First-principles data

Formula; Space group; Case; Method; Unit-cell edge length a [Å]; c [Å]; Average distance from the impurity site to the 12 nearest atoms [Å]; Atomic volume change ΔΩ/Ω0 [%]
tetragonal Mn-Fe-Co-Ni compound Mn3Fe3Co2Ni4; No. 99; platinum substituting for cobalt (Pt_Co) (next to 4 Co, 4 Fe and 4 Mn), Pt doping level: 25%; PBEsol; 2.459; 21.30; 2.522; 2.446